Relaxed structures from a DFT study of SiH3(NiPr2) adsorbed on bare GaN(10-10)

They can include metastable forms and reference structures, such as a clean host or a free molecule. Learned potentials proposed many of the starting structures, and made any amorphous part.

A slab (C6Ga48H17N49Si), relaxed in r2SCAN+rVV10 with the first 48 atoms held:
121
Lattice="10.8451 0 0 -4.9375 9.0948 0 0 0 30" pbc="T T F"
N 8.517 0.959 5
N 0.464 2.475 5
N 3.256 3.991 5
N 6.048 5.507 5
N -2.005 7.022 5
N 0.787 8.538 5
Ga 1.319 0.9 5.248
Ga 4.111 2.416 5.248
Ga 6.903 3.932 5.249
Ga -1.15 5.448 5.248
Ga 1.642 6.963 5.248
Ga 4.434 8.479 5.248
Ga 6.825 0.746 5.797
Ga -1.228 2.262 5.797
Ga 1.564 3.777 5.797
Ga 4.356 5.293 5.797
Ga -3.697 6.809 5.797
Ga -0.904 8.325 5.797
N 3.105 0.939 5.881
N 5.897 2.455 5.882
N -2.155 3.97 5.882
N 0.637 5.486 5.881
N 3.429 7.002 5.881
N -4.624 8.518 5.881
N 7.118 0.207 7.729
N -0.935 1.723 7.729
N 1.857 3.238 7.729
N 4.649 4.754 7.729
N -3.404 6.27 7.729
N -0.612 7.786 7.729
Ga -0.011 0.02 7.779
Ga 2.781 1.536 7.779
Ga 5.574 3.052 7.779
Ga -2.48 4.567 7.779
Ga 0.313 6.083 7.779
Ga 3.105 7.599 7.779
N 1.699 0.199 8.649
Ga 8.215 1.515 8.622
N 4.491 1.715 8.649
Ga 0.163 3.03 8.622
N 7.283 3.232 8.65
Ga 2.955 4.546 8.622
N -0.769 4.747 8.649
Ga 5.747 6.062 8.622
N 2.023 6.262 8.649
Ga -2.306 7.577 8.622
N 4.815 7.778 8.649
Ga 0.486 9.093 8.622
Ga 1.397 0.753 10.505
N 8.513 0.953 10.479
Ga 4.19 2.268 10.507
N 0.465 2.472 10.477
Ga 6.975 3.795 10.504
N 3.262 3.989 10.477
Ga -1.075 5.311 10.501
N 6.061 5.517 10.49
Ga 1.717 6.828 10.505
N -2.002 7.021 10.479
Ga 4.515 8.334 10.506
N 0.775 8.534 10.488
Ga 6.799 0.773 11.348
Ga 9.596 2.292 11.336
Ga 1.549 3.812 11.335
Ga 4.345 5.33 11.34
N 3.092 0.962 11.392
N 5.886 2.482 11.401
N 8.674 3.997 11.393
N 0.622 5.513 11.393
Ga -3.689 6.853 11.387
N 3.413 7.028 11.399
Ga -0.938 8.345 11.388
N -4.638 8.543 11.394
N 7.124 0.185 13.248
N 9.917 1.694 13.228
N 1.877 3.213 13.226
N 4.667 4.731 13.238
Ga 2.791 1.487 13.305
Ga 5.585 3.016 13.326
Ga 8.374 4.547 13.3
Ga 0.324 6.063 13.304
N -3.368 6.272 13.279
Ga 3.126 7.577 13.327
N -0.625 7.76 13.271
Ga -4.919 9.081 13.313
Ga 0.091 3.162 13.842
Ga 2.877 4.693 13.848
Ga 5.341 0.128 13.906
Ga 8.134 1.665 13.857
Ga 5.676 6.212 13.856
N 1.683 0.221 14.129
N 4.481 1.719 14.126
N 7.283 3.242 14.141
N -0.765 4.737 14.108
N 2.02 6.265 14.124
Ga -2.362 7.7 14.143
N 4.813 7.789 14.133
H -2.188 5.338 15.746
H 0.337 8.46 15.921
H 3.307 0.88 16.041
H 6.437 4.931 15.97
H 6.274 6.728 16.061
H 0.282 6.049 16.21
N -2.042 7.304 16.379
C 6.716 5.839 16.521
H -3.698 8.589 16.53
C -2.601 5.897 16.588
Si -0.279 7.319 16.676
C 2.953 0.63 17.039
C -2.778 8.427 17.098
H 2.297 1.443 17.357
H 6.256 5.762 17.509
H 3.801 0.615 17.732
H 8.344 4.144 17.785
C -2.107 5.162 17.834
H -1.019 5.075 17.861
H 0.025 7.565 18.108
C -3.117 8.127 18.554
H -3.807 7.296 18.676
H -2.446 5.611 18.766
H -3.597 9.013 18.974
H -2.219 7.929 19.143

A slab (C6Ga48H17N49Si), relaxed in r2SCAN+rVV10 with the first 48 atoms held:
121
Lattice="10.8451 0 0 -4.9375 9.0948 0 0 0 30" pbc="T T F"
N 8.517 0.959 5
N 0.464 2.475 5
N 3.256 3.991 5
N 6.048 5.507 5
N -2.005 7.022 5
N 0.787 8.538 5
Ga 1.319 0.9 5.248
Ga 4.111 2.416 5.248
Ga 6.903 3.932 5.249
Ga -1.15 5.448 5.248
Ga 1.642 6.963 5.248
Ga 4.434 8.479 5.248
Ga 6.825 0.746 5.797
Ga -1.228 2.262 5.797
Ga 1.564 3.777 5.797
Ga 4.356 5.293 5.797
Ga -3.697 6.809 5.797
Ga -0.904 8.325 5.797
N 3.105 0.939 5.881
N 5.897 2.455 5.882
N -2.155 3.97 5.882
N 0.637 5.486 5.881
N 3.429 7.002 5.881
N -4.624 8.518 5.881
N 7.118 0.207 7.729
N -0.935 1.723 7.729
N 1.857 3.238 7.729
N 4.649 4.754 7.729
N -3.404 6.27 7.729
N -0.612 7.786 7.729
Ga -0.011 0.02 7.779
Ga 2.781 1.536 7.779
Ga 5.574 3.052 7.779
Ga -2.48 4.567 7.779
Ga 0.313 6.083 7.779
Ga 3.105 7.599 7.779
N 1.699 0.199 8.649
Ga 8.215 1.515 8.622
N 4.491 1.715 8.649
Ga 0.163 3.03 8.622
N 7.283 3.232 8.65
Ga 2.955 4.546 8.622
N -0.769 4.747 8.649
Ga 5.747 6.062 8.622
N 2.023 6.262 8.649
Ga -2.306 7.577 8.622
N 4.815 7.778 8.649
Ga 0.486 9.093 8.622
Ga 1.395 0.751 10.508
N 8.519 0.957 10.477
Ga 4.186 2.281 10.507
N 0.469 2.471 10.478
Ga 6.976 3.793 10.504
N 3.271 4.003 10.493
Ga -1.079 5.31 10.502
N 6.048 5.503 10.48
Ga 1.726 6.817 10.508
N -2.021 7.018 10.486
Ga 4.513 8.334 10.506
N 0.791 8.534 10.476
Ga 6.807 0.78 11.339
Ga -1.243 2.294 11.338
Ga 1.552 3.813 11.337
Ga -0.926 8.356 11.331
N 3.093 0.966 11.395
N 5.883 2.484 11.403
N 8.673 3.994 11.394
Ga 4.365 5.337 11.396
N 0.618 5.508 11.388
Ga 7.109 6.828 11.384
N 3.419 7.028 11.399
N 6.203 8.542 11.4
N 7.137 0.181 13.231
N -0.919 1.696 13.232
N 1.874 3.217 13.237
N -0.597 7.762 13.222
Ga 2.793 1.505 13.322
Ga 5.586 3.031 13.325
Ga 8.372 4.543 13.306
N 4.688 4.759 13.3
Ga 0.322 6.053 13.308
N 7.431 6.246 13.265
Ga 3.144 7.566 13.318
Ga 5.901 9.065 13.322
Ga 5.349 0.141 13.843
Ga -2.382 7.724 13.841
Ga 8.141 1.657 13.854
Ga 0.084 3.175 13.851
Ga 2.879 4.702 13.854
N 1.693 0.205 14.126
N 4.491 1.71 14.124
N 7.287 3.231 14.135
N -0.776 4.745 14.12
N 2.008 6.272 14.102
Ga 5.717 6.175 14.177
N 4.805 7.789 14.156
H -2.216 6.019 15.601
H 4.754 3.85 15.751
H -4 7.965 15.967
H 3.347 6.045 16.213
H 7.164 4.363 16.314
H -1.703 7.576 16.315
N 6.022 6.116 16.425
C -2.345 6.696 16.45
C -3.771 7.177 16.694
C 5.171 3.797 16.755
H 5.501 2.766 16.883
C 6.354 4.732 16.95
H 4.32 8.194 16.869
Si 4.407 6.729 16.968
H -1.928 6.158 17.303
H 4.375 3.99 17.48
C -3.832 7.856 18.067
H -3.124 8.687 18.05
H 6.035 8.282 18.287
C 6.79 4.662 18.412
H 4.265 6.369 18.407
H 7.737 5.159 18.605
H 6.921 3.609 18.669
H -3.552 7.192 18.883
H 6.035 5.075 19.083

A slab (C6Ga48H17N49Si), relaxed in r2SCAN+rVV10 with the first 48 atoms held:
121
Lattice="10.8451 0 0 -4.9375 9.0948 0 0 0 30" pbc="T T F"
N 8.517 0.959 5
N 0.464 2.475 5
N 3.256 3.991 5
N 6.048 5.507 5
N -2.005 7.022 5
N 0.787 8.538 5
Ga 1.319 0.9 5.248
Ga 4.111 2.416 5.248
Ga 6.903 3.932 5.249
Ga -1.15 5.448 5.248
Ga 1.642 6.963 5.248
Ga 4.434 8.479 5.248
Ga 6.825 0.746 5.797
Ga -1.228 2.262 5.797
Ga 1.564 3.777 5.797
Ga 4.356 5.293 5.797
Ga -3.697 6.809 5.797
Ga -0.904 8.325 5.797
N 3.105 0.939 5.881
N 5.897 2.455 5.882
N -2.155 3.97 5.882
N 0.637 5.486 5.881
N 3.429 7.002 5.881
N -4.624 8.518 5.881
N 7.118 0.207 7.729
N -0.935 1.723 7.729
N 1.857 3.238 7.729
N 4.649 4.754 7.729
N -3.404 6.27 7.729
N -0.612 7.786 7.729
Ga -0.011 0.02 7.779
Ga 2.781 1.536 7.779
Ga 5.574 3.052 7.779
Ga -2.48 4.567 7.779
Ga 0.313 6.083 7.779
Ga 3.105 7.599 7.779
N 1.699 0.199 8.649
Ga 8.215 1.515 8.622
N 4.491 1.715 8.649
Ga 0.163 3.03 8.622
N 7.283 3.232 8.65
Ga 2.955 4.546 8.622
N -0.769 4.747 8.649
Ga 5.747 6.062 8.622
N 2.023 6.262 8.649
Ga -2.306 7.577 8.622
N 4.815 7.778 8.649
Ga 0.486 9.093 8.622
Ga 1.397 0.751 10.506
N 8.503 0.954 10.488
Ga 4.19 2.268 10.504
N 0.462 2.468 10.477
Ga 6.982 3.788 10.504
N 3.259 3.988 10.477
Ga -1.077 5.31 10.505
N 6.057 5.508 10.48
Ga 1.718 6.826 10.502
N -1.993 7.031 10.491
Ga 4.511 8.342 10.506
N 0.786 8.534 10.48
Ga 9.592 2.29 11.34
Ga 1.544 3.809 11.333
Ga 4.343 5.33 11.335
Ga 6.787 0.762 11.382
N 3.091 0.96 11.389
N 5.887 2.478 11.386
N -2.17 3.997 11.399
N 0.623 5.513 11.393
Ga -3.703 6.847 11.352
N 3.415 7.03 11.396
Ga -0.902 8.363 11.394
N 6.205 8.542 11.405
N 9.918 1.692 13.24
N 1.869 3.207 13.223
N 4.672 4.73 13.226
N 7.105 0.178 13.272
Ga 2.811 1.496 13.301
Ga 5.586 3.006 13.297
Ga 8.372 4.536 13.326
Ga 0.326 6.06 13.305
N -3.384 6.255 13.254
Ga 3.117 7.577 13.313
N -0.579 7.781 13.286
Ga -4.926 9.084 13.334
Ga 0.084 3.169 13.846
Ga 2.885 4.678 13.835
Ga 8.128 1.657 13.858
Ga 5.668 6.209 13.858
Ga -2.371 7.726 13.918
Ga 5.372 0.113 14.139
N 1.698 0.217 14.14
N 4.485 1.728 14.095
N 7.271 3.236 14.134
N -0.77 4.742 14.115
N 2.031 6.252 14.115
N 4.808 7.78 14.142
H 3.325 9.059 15.798
H 0.269 6.177 15.917
H -1.798 7.481 15.985
H 3.688 0.945 16.216
H 5.651 2.469 16.185
H 7.413 1.49 16.276
H 2.456 6.869 16.437
N 0.415 8.796 16.479
C 7.774 0.517 16.61
Si -0.453 7.233 16.613
C 4.449 0.835 16.99
C 5.161 2.175 17.109
C 1.738 8.754 17.234
H 4.4 2.929 17.324
H 8.549 0.701 17.358
C 2.295 7.344 17.408
H 5.876 2.193 17.935
H 3.259 7.421 17.914
H 1.659 6.706 18.027
H -0.731 6.849 18.019
H 6.452 0.06 18.228
H -1.906 8.799 18.232
C 3.761 0.509 18.316
H 3.218 1.397 18.645
H 4.471 0.248 19.105

A slab (C6Ga48H17N49Si), relaxed in r2SCAN+rVV10 with the first 48 atoms held:
121
Lattice="10.8451 0 0 -4.9375 9.0948 0 0 0 30" pbc="T T F"
N 8.517 0.959 5
N 0.464 2.475 5
N 3.256 3.991 5
N 6.048 5.507 5
N -2.005 7.022 5
N 0.787 8.538 5
Ga 1.319 0.9 5.248
Ga 4.111 2.416 5.248
Ga 6.903 3.932 5.249
Ga -1.15 5.448 5.248
Ga 1.642 6.963 5.248
Ga 4.434 8.479 5.248
Ga 6.825 0.746 5.797
Ga -1.228 2.262 5.797
Ga 1.564 3.777 5.797
Ga 4.356 5.293 5.797
Ga -3.697 6.809 5.797
Ga -0.904 8.325 5.797
N 3.105 0.939 5.881
N 5.897 2.455 5.882
N -2.155 3.97 5.882
N 0.637 5.486 5.881
N 3.429 7.002 5.881
N -4.624 8.518 5.881
N 7.118 0.207 7.729
N -0.935 1.723 7.729
N 1.857 3.238 7.729
N 4.649 4.754 7.729
N -3.404 6.27 7.729
N -0.612 7.786 7.729
Ga -0.011 0.02 7.779
Ga 2.781 1.536 7.779
Ga 5.574 3.052 7.779
Ga -2.48 4.567 7.779
Ga 0.313 6.083 7.779
Ga 3.105 7.599 7.779
N 1.699 0.199 8.649
Ga 8.215 1.515 8.622
N 4.491 1.715 8.649
Ga 0.163 3.03 8.622
N 7.283 3.232 8.65
Ga 2.955 4.546 8.622
N -0.769 4.747 8.649
Ga 5.747 6.062 8.622
N 2.023 6.262 8.649
Ga -2.306 7.577 8.622
N 4.815 7.778 8.649
Ga 0.486 9.093 8.622
Ga 1.394 0.758 10.509
N 8.519 0.955 10.469
Ga 4.188 2.277 10.5
N 0.454 2.471 10.481
Ga 6.975 3.798 10.49
N 3.267 3.998 10.485
Ga -1.078 5.306 10.501
N 6.05 5.506 10.475
Ga 1.72 6.825 10.508
N -2.018 7.016 10.489
Ga 4.513 8.338 10.504
N 0.795 8.545 10.483
Ga 1.545 3.807 11.33
Ga -0.92 8.357 11.335
Ga 6.84 0.771 11.379
N 3.099 0.969 11.396
Ga 9.588 2.265 11.376
N 5.901 2.479 11.396
N 8.664 3.982 11.4
Ga 4.355 5.346 11.37
N 0.615 5.508 11.393
Ga 7.106 6.836 11.38
N 3.413 7.036 11.397
N -4.641 8.547 11.399
N 7.15 0.217 13.248
N 9.887 1.703 13.238
Ga 5.544 3.008 13.243
N 1.868 3.214 13.231
N 4.678 4.738 13.24
N -0.597 7.764 13.238
Ga 2.797 1.507 13.323
Ga -2.434 4.564 13.254
Ga 0.326 6.053 13.317
N 7.436 6.234 13.259
Ga 3.145 7.581 13.325
Ga 5.896 9.075 13.327
Ga 0.078 3.154 13.848
Ga 2.876 4.701 13.823
Ga -2.392 7.725 13.837
Ga 5.366 0.14 13.855
N 1.696 0.211 14.112
N 4.501 1.719 14.136
N -0.776 4.738 14.128
Ga 5.704 6.127 14.146
N 2.017 6.271 14.101
N 4.833 7.755 14.138
Ga 8.241 1.478 14.248
N 7.25 3.268 14.179
H 4.181 4.209 15.746
H 8.457 1.158 15.755
Si 7.051 3.665 15.847
H -3.604 7.688 15.929
H -2.372 6.363 16.1
H 3.934 6.84 16.107
N 5.996 5.133 16.177
H 8.363 4.011 16.419
H 6.438 2.542 16.576
C 4.563 4.79 16.6
C -3.153 6.953 16.601
H 2.659 5.787 16.694
C 3.712 6.041 16.815
C 6.631 6.052 17.207
H -2.663 7.524 17.393
H 5.821 6.703 17.532
H 4.945 2.963 17.782
C 4.373 3.885 17.82
H 3.841 6.421 17.831
H 3.315 3.615 17.85
H -2.592 5.077 18.296
C 7.209 5.348 18.446
H 4.592 4.416 18.747
H 6.667 4.449 18.727
H 7.167 6.038 19.292
